Calculated properties

* gas-phase reaction Ru(cyclo[CHCHCHCHN])(EtCp) + Si(OH)4 → Ru(cyclo[CHCHCHCHN])(OSi(OH)3) + EtCpH, second reactant: a molecular model of a silanol, in a model with no Si-H; surface modeled: silica; EtCpH: 1-ethylcyclopentadiene: PBE0-D3(BJ)//ωB97X-D3(BJ) (remark: not checked against measurements; the saddle lies below the separated products) ΔH‡(298 K) relative to separated reactants on the singlet surface 161.5 kJ mol⁻¹
* gas-phase protolysis Ti(N(CH3)2)4 + NH3 → Ti(N(CH3)2)3(NH2) + HN(CH3)2: r²SCAN-D4//ωB97X-D3(BJ) (remark: the same calculation in ωB97M-V missed its lab check on activation energies) ΔH‡(298 K) relative to separated reactants on the singlet surface 41.8 kJ mol⁻¹
* the gas-phase reaction Ti(NMe2)3(NiPr2) → Ti(NHiPr)(NMe2)3 + propene: PBE0-D3(BJ) (remark: not checked against measurements) one-step enthalpic barrier at 298 K 272.6 kJ mol⁻¹, Δ‡S (one step, 298 K, 1 bar) -7 J/(mol K)
* the gas-phase reaction GeMe3(NiPr2) → GeHMe3 + iPrN=CMe2: PBE0-D3(BJ) (remark: not checked against measurements) one-step enthalpic barrier at 298 K 283.9 kJ mol⁻¹, Δ‡S (one step, 298 K, 1 bar) -2 J/(mol K)
* gas-phase reaction Ti(tBu)4 → TiH(tBu)3 + Me2C=CH2: r²SCAN-D4//PBE0-D3(BJ) (remark: not checked against measurements) one-step enthalpic barrier at 298 K 163.6 kJ mol⁻¹
* gas-phase reaction cyclo[CH(SiH3)CHCHCHCH] → CpH + SiH2: RPBE//PBE0-D3(BJ) (remark: the same calculation in ωB97M-V missed its lab check on main-group barriers) enthalpy barrier at 298 K for one step 241.9 kJ mol⁻¹
* gas-phase oxidative-addition pathway from Rh(CH₂CHCH₂)(CO) + Si₂H₆ to Rh(CH₂CHCH₂)(SiH₃)₂(CO): PBE0-D3(BJ)//ωB97X-D3(BJ) (remark: the same calculation in ωB97M-V missed its lab check on activation energies) ΔH‡(298 K) relative to separated reactants on the singlet surface -132.7 kJ mol⁻¹
* gas-phase reaction Ru(acac)3 → Ru(acac)2(CH3) + CH3C(O)CHCO, acac: acetylacetonate: PBE0-D3(BJ)//ωB97M-V (remark: the same calculation in ωB97M-V missed its lab check on main-group barriers; a bond opens before this saddle, over an unknown barrier) enthalpy barrier at 298 K for one step 235.8 kJ mol⁻¹
* gas-phase reaction WCl6 + HF → WFCl5 + HCl: ωB97M(2)//PBE0-D3(BJ) (remark: not checked against measurements; the barrier from the reactants' complex may be much higher) apparent enthalpy barrier of the single step at 298 K, relative to infinitely separated reactants 83.8 kJ mol⁻¹
* gas-phase reaction Ga(NHMe)3 → GaH(NHMe)2 + HN=CH2: ωB97M(2)//PBE0-D3(BJ) (remark: not checked against measurements) one-step enthalpic barrier at 298 K 200.1 kJ mol⁻¹
* gas-phase proton-transfer reaction AlH(CH₃)₂ + CH₃OH → Al(CH₃O)(CH₃)₂ + H₂: r²SCAN-D4//ωB97X-D3(BJ) (remark: the same calculation in ωB97M-V missed its lab check on activation energies) ΔH‡(298 K) relative to separated reactants on the singlet surface -55.4 kJ mol⁻¹
* insertion channel of the gas-phase SiF₂ + Zn(CH₃)₂ reaction leading to Zn(SiF₂CH₃)(CH₃): CCSD(T)//ωB97X-D3(BJ) (remark: the same calculation in ωB97M-V missed its lab check on activation energies; its basis overbinds saddles with such heavy atoms, so the barrier is probably too low) ΔH‡(298 K) relative to separated reactants on the singlet surface -0.9 kJ mol⁻¹
* gas-phase reaction TiCpEt3 → TiCpHEt2 + C2H4: r²SCAN-D4//PBE0-D3(BJ) (remark: not checked against measurements) one-step enthalpic barrier at 298 K 134.6 kJ mol⁻¹
* gas-phase oxygen transfer Ir(acac) + N2O → IrO(acac) + N2, acac: acetylacetonate: PBE0-D3(BJ)//ωB97X-D3(BJ) (remark: the same calculation in ωB97M-V missed its lab check on activation energies; strong spin-orbit coupling is left out) activation enthalpy at 298 K relative to the separated reactants on the triplet surface -11.1 kJ mol⁻¹
* gas-phase reaction BH2(nPr) → BH + C3H8: ωB97M(2)//PBE0-D3(BJ) (remark: not checked against measurements) one-step enthalpic barrier at 298 K 396.3 kJ mol⁻¹
* formation of Ru(OH)₂F₄ from RuOF₄ and H₂O via gas-phase addition: ωB97M-V//ωB97X-D3(BJ) (remark: not checked against measurements; spin-contaminated) activation enthalpy at 298 K relative to the separated reactants on the triplet surface 109.1 kJ mol⁻¹
* bimolecular gas-phase exchange AlH(CH₃)₂ + Si₂H₆ → AlH₂(CH₃) + CH₃SiH₂SiH₃: PBE0-D3(BJ)//ωB97X-D3(BJ) (remark: not checked against measurements) ΔH‡(298 K) relative to separated reactants on the singlet surface 71.8 kJ mol⁻¹
* gas-phase reaction SiH2I2 + HF → SiH2FI + HI: CCSD(T)//PBE0-D3(BJ) (remark: not checked against measurements; the barrier from the reactants' complex may be much higher) apparent enthalpy barrier of the single step at 298 K, relative to infinitely separated reactants 110.1 kJ mol⁻¹
* gas-phase reaction MoCl5 + Si(OCH3)(OSiH3)3 → Mo(OSi(OSiH3)3)Cl4 + CH3Cl, second reactant: a molecular model of a methoxy group; surface modeled: silica: r²SCAN-D4//ωB97X-D3(BJ) (remark: not checked against measurements) ΔH‡(298 K) relative to separated reactants on the doublet surface 130.1 kJ mol⁻¹
* the gas-phase reaction MoF6 + cyclo[NHSiH2NHSiH2] → Mo(NHSiH2NHSiH2F)F5, second reactant: a molecular model of a silazane ring of two Si; surface modeled: silicon nitride: PBE0-D3(BJ)//ωB97X-D3(BJ) (remark: not checked against measurements; a structure keeps a stray imaginary mode) ΔH‡(298 K) relative to separated reactants on the singlet surface -15.2 kJ mol⁻¹
* H + MoO₂Br₂ → HBr + MoO₂Br (abstraction, gas phase): PW6B95-D3(BJ)//ωB97X-D3(BJ) (remark: the same calculation in ωB97M-V missed its lab check on activation energies; a far lower saddle may exist) ΔH‡(298 K) relative to separated reactants on the doublet surface 18.3 kJ mol⁻¹
* gas-phase reaction SeH(NEt2) → Se + HNEt2: CCSD(T)//PBE0-D3(BJ) (remark: not checked against measurements; the products need a change of spin) one-step enthalpic barrier at 298 K 132.1 kJ mol⁻¹
* gas-phase oxidative addition MoCp2 + NH3 → MoH(NH2)Cp2: PW6B95-D3(BJ)//ωB97X-D3(BJ) (remark: the same calculation in ωB97M-V missed its lab check on activation energies) ΔH‡(298 K) relative to separated reactants on the singlet surface 59.4 kJ mol⁻¹
* insertion channel of the gas-phase SiCl₂ + SiBr₄ reaction leading to SiBr₃SiBrCl₂: PBE0-D3(BJ)//ωB97X-D3(BJ) (remark: the same calculation in ωB97M-V missed its lab check on activation energies) ΔH‡(298 K) relative to separated reactants on the singlet surface 18.5 kJ mol⁻¹
* gas-phase reaction WO2HI → WO2 + HI: ωB97M-V//PBE0-D3(BJ) (remark: not checked against measurements; the saddle lies below the separated products; spin-contaminated) one-step enthalpic barrier at 298 K 315.2 kJ mol⁻¹, one-step Gibbs energy of the transition state relative to the reactants at 298 K and 1 bar 310 kJ mol⁻¹, one-step Gibbs energy of the transition state relative to the reactants at 500 K and 1 bar 308 kJ mol⁻¹, one-step Gibbs energy of the transition state relative to the reactants at 700 K and 1 bar 306 kJ mol⁻¹
* gas-phase reaction SiCl3OCH3 → SiHCl3 + HCHO: RPBE//PBE0-D3(BJ) (remark: the same calculation in ωB97M-V missed its lab check on main-group barriers) enthalpy barrier at 298 K for one step 304.7 kJ mol⁻¹
* the gas-phase abstraction In(CH3)3 + Cl → In(CH2)(CH3)2 + HCl: r²SCAN-D4//ωB97X-D3(BJ) (remark: the same calculation in ωB97M-V missed its lab check on activation energies; the saddle lies below the separated products) ΔH‡(298 K) relative to separated reactants on the doublet surface -59.1 kJ mol⁻¹
* the gas-phase reaction C6H5NH2 + Si(OCH3)(OSiH3)3 → Si(OH)(OSiH3)3 + C6H5NHCH3, second reactant: a molecular model of a methoxy group; surface modeled: silica: r²SCAN-D4//ωB97X-D3(BJ) (remark: not checked against measurements) ΔH‡(298 K) relative to separated reactants on the singlet surface 242.8 kJ mol⁻¹
* the gas-phase reaction HfCp2Cl2 + Si(NH2)4 → Hf(NHSi(NH2)3)CpCl2 + CpH, second reactant: a molecular model of an amino group; surface modeled: silicon nitride: PW6B95-D3(BJ)//ωB97X-D3(BJ) (remark: not checked against measurements; another of the model's groups binds in the highest saddle, which may lie too low) ΔH‡(298 K) relative to separated reactants on the singlet surface 67.4 kJ mol⁻¹
* the gas-phase reaction B(OEt)3 → B(OH)(OEt)2 + C2H4: PBE0-D3(BJ) (remark: not checked against measurements) one-step enthalpic barrier at 298 K 268.1 kJ mol⁻¹, Δ‡S (one step, 298 K, 1 bar) 14 J/(mol K)
* gas-phase reaction TaCl5 + H2 → TaHCl4 + HCl: CCSD(T)//PBE0-D3(BJ) (remark: not checked against measurements) apparent enthalpy barrier of the single step at 298 K, relative to infinitely separated reactants 119.9 kJ mol⁻¹
* gas-phase reaction Zr(OMe)4 + H2O → Zr(OH)(OMe)3 + MeOH: ωB97M-V//PBE0-D3(BJ) (remark: not checked against measurements; the saddle lies below the separated products; the reactants first form a complex; the barrier from the reactants' complex may be much higher) apparent enthalpy barrier of the single step at 298 K, relative to infinitely separated reactants -7.2 kJ mol⁻¹, one-step Gibbs free energy barrier at 298 K and 1 bar relative to the separated reactants 34 kJ mol⁻¹, one-step Gibbs free energy barrier at 500 K and 1 bar relative to the separated reactants 62 kJ mol⁻¹, one-step Gibbs free energy barrier at 700 K and 1 bar relative to the separated reactants 89 kJ mol⁻¹